Simulation summary

hexagonal AuLa (P63/mmc) by HSE12s+SOC → computed band gap 0.00 eV